{"compound": "intermetallic SrZnAl", "space_group": "Pnma", "system": "(101) facet, slab: large", "method": "RPBE", "adsorption energy of H by RPBE [eV]": -0.30, "adsorption energy of N by RPBE [eV]": -0.84, "adsorption energy of H less that of N by RPBE [eV]": 0.53}
{"compound": "Pd5Ge2", "space_group": "C2/c", "system": "(11-2) surface", "method": "RPBE", "adsorption energy of H by RPBE [eV]": -0.38}
{"compound": "vanadium nickel germanide V6NiGe", "space_group": "Pm-3", "system": "(100) facet", "method": "RPBE", "adsorption energy of H by RPBE [eV]": -0.76}
{"compound": "yttrium copper phosphide YCu2P2", "space_group": "P-3m1", "system": "(0001) facet, slab: large", "method": "RPBE", "adsorption energy of H by RPBE [eV]": -0.018}